Zr-site Mn in baddeleyite (ZrO2) (net spin 4 μB at charge +1 and 3 μB at charge 0) was studied in HISS (remark: the spin is unsure; the host itself traps this carrier about as well; this method missed its lab check), where its (+1/0) defect level above the top of the valence band equals 1.21 eV and its donor ionization energy (+1/0) equals 4.93 eV. Cl on O's site in rutile SnO2 [P42/mnm] (charge +1, no free-carrier scattering, 1e20 defects/cm³, averaged over directions) was studied in PBEsol (partly with r²SCAN force constants) + T-matrix and Boltzmann transport (remark: the same calculation in r2SCAN missed its lab check on dopants that give free carriers; the defect's scattering is probably a little low), where its phonon thermal conductivity degradation (T = 300 K) equals 19 % and its additional thermal resistivity at room temperature equals 6.0 m K/kW. Within DFT-r2SCAN, an O atom (bonded to 2 Ga and 1 Zn at 1.84 to 1.98 Å) in amorphous In-Ga-Zn oxide (In:Ga:Zn = 1:3:2) (defect-free, quenched sample 8) (remark: such values missed their lab check; a learned potential made the glass) is found to have a ¹⁷O QCC (C_Q) of 5.65 MHz and an EFG asymmetry parameter η of 0.59. Within DFT-HSE06, Zn-site Li neighboring O-site N in ZnO (charge -1, spin 1/2, about C3v symmetry, nucleus: O with 4 Zn at 1.96 to 2.02 Å, 3.07 Å from the atom with the most spin, mean of 3 alike) is found to have a ¹⁷O principal hyperfine coupling constant (smallest in magnitude) of -7.95 MHz, a ¹⁷O HFC principal value Aii (second largest in magnitude) of -8.05 MHz, a principal component of A(¹⁷O) with the largest absolute value of -20.0 MHz and a core contribution to the ¹⁷O Fermi contact term of 3.05 MHz. the elementary step CH3C(O)2CHC(CH)O* + O* → CH3C(O)2CHC(C)O* + OH* on Rh(100) was studied in rev-vdW-DF2, where its C–H distance in the transition state, breaking bond equals 1.37 Å, its length of the forming H-O bond in the transition state equals 1.30 Å, its magnitude of the TS imaginary frequency with the slab atoms held fixed equals 1596 cm^-1, its net charge on the adsorbate at the saddle point (Bader partitioning) equals -1.94 e and its zero-point vibrational energy correction to the forward reaction barrier equals -0.11 eV. An In atom (bonded to 5 O; 3.43 Å from the defect) at interstitial H (charge -1; as H on metal; nearest metals In at 1.9 Å, In at 2.7 Å, In at 2.9 Å, In at 3.1 Å and In at 3.2 Å) in glassy In2O3 was studied in DFT-r2SCAN (remark: such values missed their lab check, which had only other elements; a learned potential made the glass; usually not the lowest form at this charge), where its ¹¹⁵In NQCC (C_Q) equals -158 MHz and its EFG asymmetry parameter η equals 0.14. Within DFT-r2SCAN, Co_Al substitutional defect at the Σ3 (112)/[1-10] symmetric tilt GB in L1₂ Al3Sc (1.22 solute atoms per nm²) is found to have a shortest cobalt-aluminum distance of 2.53 Å, a shortest cobalt-scandium distance of 2.70 Å, a net atomic charge of the Co solute from Bader analysis of -1.49 e and a Δδn (normal expansion, relative to clean GB) of -0.05 Å. Within PBEsol on HSE06 geometries, a N self-interstitial neighboring a N self-interstitial in AlN (charge -1, spin 1/2, about C1 symmetry, nucleus: Al with 4 N at 1.82 to 1.90 Å, 4.18 Å from the atom with the most spin) (remark: the isotropic part lacks core polarization) is found to have a ²⁷Al isotropic hyperfine coupling constant of 8.11 MHz and a ²⁷Al dipolar hyperfine coupling b (A∥ = a_iso + 2b) of 1.75 MHz. W on Hf's site next to Y on Hf's site in HfZrO4 [Pc] (polar orthorhombic phase, Hf and Zr in alternate (001) planes, charge 0, spin 1/2, about C1 symmetry, nucleus: O with 1 W at 2.00 Å, 2 Zr at 2.15 to 2.27 Å and 1 Hf at 2.36 Å, 2.0 Å from the atom with the most spin) was studied in DFT-HSE06, where its isotropic part of the ¹⁷O hyperfine tensor equals 1.85 MHz, its ¹⁷O anisotropic HFCC A_aniso (A∥ = A_iso + 2A_aniso) equals -4.26 MHz, its eQV_zz/h at the ¹⁷O nucleus equals -2.72 MHz, its EFG asymmetry parameter η equals 0.84, its N↑ − N↓ in the atom's Voronoi cell equals 0.027 electrons and its site-projected net spin of p character (PAW sphere) equals 0.003 electrons. Antisite Ga on the Zn sublattice neighboring an O self-interstitial in monoclinic InGaZnO4 [P2/m, monoclinic] (with its cations ordered, net spin 0 μB at charge +1 and 1 μB at charge 0, in a metastable form at charge +1) was studied in HISS (remark: a lower electronic state was found; one charge is never the lowest (negative U); the pair isn't bound at some charges; such values missed their lab check), where its E_rel (q = +1, from the q = 0 geometry) equals 3.41 eV. an O vacancy decorated with 2 H atoms in the interfacial region of Si4O5N2 on Si(001) (4.7 Å into the amorphous Si4O5N2 from interface 1) was studied in DFT-r2SCAN (remark: one site in one model; one charge is only metastable; the passivant doesn't stay bonded at the defect; the defect moves or rebonds away from this site; its rebonding leaves an atom further out short of a bond; the same calculation in HSE06 missed its lab check), where its energy of the +4/+3 charge transition level above the valence-band maximum of silicon equals -1.36 eV and its energy of the +3/+2 charge transition level above the valence-band maximum of silicon equals -0.63 eV. Within DFT-HSE06, As on a lattice site neighboring Be on a lattice site in cubic diamond (C) (charge 0, spin 1/2, about C3v symmetry, nucleus: C with 3 C at 1.51 to 1.54 Å and 1 Be at 1.62 Å, 2.49 Å from the atom with the most spin, mean of 3 alike) is found to have a carbon-13 contact hyperfine coupling of 33.8 MHz, a b(¹³C) (where A∥ = a + 2b) of 13.2 MHz, a N↑ − N↓ in the atom's Voronoi cell of 0.103 electrons, a spin-up minus spin-down s occupation in the atom's PAW sphere of 0.007 electrons and a site-projected net spin of p character (PAW sphere) of 0.070 electrons.